formula & symmetry & case & functional & remark & result \\
\hline
V_O defect in the interface region of a-La$_{2}$O$_{3}$ on a-HfO$_{2}$ & - & site in the amorphous La$_{2}$O$_{3}$ film, 1.5 Å off interface 2, bonds to 1 hafnium and 2 lanthanum & HISS & one site in one model; a lower structure may be missing; the same calculation in HSE06 missed its lab check & +2/+1 CTL referenced to the VBM of amorphous La$_{2}$O$_{3}$ 4.25 eV \\
Ge(100)-(2×1) slab with one OH at the same end of every dimer in a row and one H at the opposite end & - & surface O atom (bonded to H, and to Hf of the adsorbate; donating an H bond to Cl; level with the adsorbate-free surface's top heavy atom) beside reacted HfCl4 (split into Cl3HHfO (with OH from the slab, on O) and Cl (on Ge)), adsorbed at a surface density of 0.78 × 10¹⁴ per cm² & r2SCAN on r2SCAN+rVV10 geometries & other products may be lower & Bader atomic charge q(O) in the electronic ground state -1.27 e; final-state Bader charge of O, including the core-hole charge -0.83 e \\
GaN(0001), with three F for every four top Ga atoms & - & ligand transfer F* + Si(CH3)4 → CH3* + SiF(CH3)3, which hands CH3 to a top Ga atom (originally bonded to 3 N and 3 F), 1.40 nm² cell & r2SCAN+rVV10 & the polar slab has an unscreened field & interatomic C-Ga distance in the activated complex (bond made by the reaction) 1.97 Å; interatomic Si-F distance in the activated complex (bond made by the reaction) 2.33 Å; Si-C separation at the saddle point (bond broken in the reaction) 2.68 Å; ω$_{imag}$ at the TS, lower bound on its absolute value 120 cm^-1 \\
6.25 cat.% La + 6.25 cat.% Gd co-doped tetragonal Hf$_{0.5}$Zr$_{0.5}$O$_{2}$ (P42/nmc) with compensating O vacancies on 3.12% of O sites & - & cell and ions relaxed to zero stress, single Hf$_{14}$Zr$_{14}$La$_{2}$Gd$_{2}$O$_{62}$ SQS cell & DFT (PBEsol) & not checked against measurements & min(a$_{pc}$, b$_{pc}$, c$_{pc}$) 5.122 Å; intermediate pseudo-cubic cell parameter 5.123 Å; longest pseudocubic lattice constant 5.165 Å \\
gas-phase protolysis YCp3 + HCl → YCp2Cl + CpH & - & - & ωB97X-D3(BJ) & - & reaction entropy change ΔS at 298 K and a pressure of 1 bar 69.0 J/(mol K); zero-point energy correction to the reaction enthalpy 6.8 kJ/mol \\
TMS-functionalized α-cristobalite SiO$_{2}$(101) with 2.4 O-TMS and 2.4 OH per nm² & - & C atom (in a molecule with no bond to the surface; bonded to 2 H, C and Si) of intact adsorbed (3-aminopropyl)triethoxysilane, adsorbed at a surface density of 0.61 × 10¹⁴ per cm² & r2SCAN ΔSCF on r2SCAN+rVV10 geometries & its lab check passed, but had no case like this; one of several forms of this termination & C 1s binding energy (referenced to the vacuum level of the adsorbate-free surface, calibrated to one measured line) 289.01 eV \\
interstitial Cl in amorphous Ga-Zn oxide (Ga:Zn = 1:2) & - & mean over sites & HSE06 (relaxed in HSE06) & a learned potential made the glass; not checked against measurements; a lower hop is often missed; one hop doesn't show how mobile it is & lowest single-hop migration barrier of Cl, charge -1 0.87 eV \\
the product complex of the gas-phase abstraction Rh(EtCp)(CO)2 + O → Rh(cyclo[C(CHCH3)CHCHCHCH])(CO)2 + OH & - & triplet & PW6B95-D3(BJ)//ωB97X-D3(BJ) & not checked against measurements & 298 K enthalpy referenced to the isolated reactants -136.9 kJ/mol \\
gaseous SeH(NiPr2) & - & name: (diisopropylamido)hydridoselenium & binary-encounter-Bethe (BEB) theory on Hartree-Fock orbitals with an ωB97M-V threshold & not checked against measurements & total electron-impact ionization cross section at 70 eV 22.5 Å²; total electron-impact ionization cross section at 100 eV 21.8 Å²; total electron-impact ionization cross section at 200 eV 17.1 Å²; total electron-impact ionization cross section at 500 eV 9.92 Å²; total electron-impact ionization cross section at 1000 eV 5.99 Å² \\
Rh(C5HF6O2)(CO)$_{2}$ adsorbed on Rh(100) & - & hfac: hexafluoroacetylacetonate & r2SCAN+rVV10//rev-vdW-DF2 & the same calculation in rev-vdW-DF2 missed its lab check & surface binding energy of the adsorbate, E$_{b}$ (negative if bound) -5.20 eV; formation energy E$_{f}$ with respect to solid rhodium and gaseous CH$_{4}$, H$_{2}$O, HF and H$_{2}$ 10.21 eV \\
aqueous etch step in which water, assisted by H$_{3}$PO$_{4}$, cleaves the Si-Si bond of the Si cluster model SiH(SiH$_{3}$)F-SiH$_{3}$ & - & 3 additional explicit water molecules, 1 M etchant, associative mechanism & LC-ωPBE-D3(BJ)/SMD//B3LYP-D4 & this method missed its lab check & Gibbs energy change ΔG for forming the prereaction complex from the separated reactants at 25 °C 7.7 kJ/mol; ΔG‡(TS1) vs. separated reactants (Si–O formation + H transfer, 25 °C) 73.4 kJ/mol; free-energy difference at 25 °C (first intermediate, an adduct, minus separated reactants) 69.7 kJ/mol; G(TS2) − G(separated reactants) for the Si–Si bond-breaking step at 25 °C 115.9 kJ/mol; second-intermediate free energy referenced to the free reactants (bond broken, entering group bonded to the centre, 25 °C) 114.6 kJ/mol; product-complex free energy at 25 °C, referenced to the free reactants -67.1 kJ/mol \\
Ag & Fm-3m & La solute & RPBE on r2SCAN geometries & the same calculation in r2SCAN missed its lab check on differences between solutes & equilibrium E$_{a}$ for diffusion via vacancies, from the ground-state site 0.81 eV \\
stibnite Sb$_{2}$S$_{3}$ & Pnma & substitutional nitrogen impurity at the sulfur site (N$_{S}$), Wyckoff position 4c, coordinated by 3 Sb at an average distance of 2.75 Å & r2SCAN+rVV10 with HSE06 band edges & a lower state may be missing; a further charge may be stable; a charge may not be stable; this method missed its lab check & maximum stable charge state 5 e; lowest stable charge state -1 e \\
isolated Rh adatom on Au(111) & - & - & transition-state theory on PBEsol with r2SCAN+rVV10's prefactor & the same calculation in r2SCAN+rVV10 missed its lab check on barriers; functionals disagree on its spin; only a scale, as the barrier is under 3 kT & single-path hopping rate in the most favourable direction at 400 °C 2.1e+11 s⁻¹ \\
single Al adatom on Si(100)-(2×1), with one OH and one H on each dimer, and every OH on the same side of the row & - & - & transition-state theory on PBEsol with r2SCAN+rVV10's prefactor & the same calculation in r2SCAN+rVV10 missed its lab check on barriers; the adatom is only metastable, as it can react with the surface; the search for paths was incomplete & hopping rate per path in the second easiest direction at 25 °C 0.14 s⁻¹; hopping rate per path in the second easiest direction at 100 °C 84 s⁻¹; hopping rate per path in the second easiest direction at 250 °C 130000 s⁻¹; hopping rate per path in the second easiest direction at 400 °C 7.6e+06 s⁻¹ \\
α-As$_{2}$Te$_{3}$ & - & substitutional nickel impurity at the arsenic site (Ni$_{As}$), Wyckoff letter i, multiplicity 4, bonded to 6 Te, mean bond length 2.88 Å & r2SCAN+rVV10 & this charge state isn't settled & Bader charge of the Ni atom in charge state -1 0.39 e \\
HfN & Fm-3m & Y solute, element-rich limits at μ$_{i}$ = μ$_{i}$(pure element) or where a vacancy formation energy reaches zero, other compounds neglected & optB86b-vdW on r2SCAN geometries & the same calculation in r2SCAN missed its lab check & equilibrium activation energy for diffusion by the Hf vacancy mechanism, relative to its most stable site (Hf-rich limit) 6.34 eV; Q (V_Hf mechanism, equilibrium, N-rich, from the most stable site) 4.68 eV \\
interstitial Be in amorphous Ti$_{37}$Al$_{27}$C$_{36}$ & - & relaxed from the largest voids, site-averaged & r2SCAN meta-GGA & this method missed its lab check; a learned potential made the glass; the glass settled further at some sites; some hops end in hardly any well; single hops understate the barrier to diffusion & lowest hopping barrier (single jump) 0.96 eV; saddle-point energy of the lowest-barrier hop relative to bulk Be 1.04 eV \\
a shorted capacitor of wurtzite ZnO (0001) between RhAl(110) electrodes & - & 8 cation planes thick, CsCl-type RhAl strained to fit the film, abrupt single-domain model & r2SCAN+rVV10 & not checked against measurements; the electrode is strained by up to 6.0% & mid-film ε$_{⊥}$ (vs. bulk clamped to the film's in-plane lattice) 0.2 % \\
Mg$_{3}$CdTe$_{4}$ & P-43m & interstitial titanium (Ti$_{i}$), ordered alloy, chemical potentials referenced to the elemental phases & r2SCAN+rVV10 with HSE06 band edges & a lower state may be missing; not checked against measurements & formation energy with the Fermi level at midgap 1.15 eV; favoured charge state with the Fermi energy at the middle of the band gap 1 e \\
bare In0.5Ga0.5As(110) & - & surface Ga atom (bonded to 3 As, and to Cl of the adsorbate; 0.7 Å below the adsorbate-free surface's top heavy atom) beside intact adsorbed Cl2, coverage 0.69 per nm² & PBEsol ΔSCF on r2SCAN+rVV10 geometries & its lab check passed, but had no case like this; the alloy is an ordered stand-in; at best metastable, as a reacted form is lower & binding energy offset of the gallium 2p3/2 photoemission peak from the substrate's own peak 0.24 eV \\
an extra Ag atom in fluorosilicate glass (SiOF) with 7% F & - & mean over cells' lowest sites & PBEsol on r2SCAN geometries & not checked against measurements; the glass is a bond-switching model & (+1/0) CTL above the VBM 3.78 eV; (0/-1) CTL above the VBM 4.61 eV \\
Hf$_{0.75}$Zr$_{0.25}$O$_{2}$:Gd (Pca2₁, 6.25% cation-site substitution, 1.56% of O sites vacant for charge balance) & - & zero external stress, one Hf$_{23}$Zr$_{7}$Gd$_{2}$O$_{63}$ SQS supercell, one domain, index 1 for the long axis and 3 for the polar axis, pointing along P relative to fluorite & HSE06 hybrid DFT & not checked against measurements & stress-form piezoelectric constant (e33) -1.25 C/m²; stress-form piezoelectric constant (e31) -1.65 C/m²; stress-form piezoelectric constant (e32) -1.44 C/m²; stress-form piezoelectric constant (e15) -0.28 C/m²; stress-form piezoelectric constant (e24) 0.54 C/m² \\
bare monoclinic HfO2(001) & - & surface Hf atom (bonded to 5 O, and to C of the adsorbate; 0.8 Å below the adsorbate-free surface's top heavy atom) beside intact adsorbed AlMe3, coverage 0.95 per nm² & r2SCAN ΔSCF on r2SCAN+rVV10 geometries & its lab check passed, but had no case like this; the surface is metastable, as it has a lower form; its calibration, in a metal, may not carry over; at best metastable, as a reacted form is lower; less sure for a transition metal in a compound & Hf 4f7/2 binding energy (referenced to the vacuum level of the adsorbate-free surface, calibrated to one measured line) 22.22 eV \\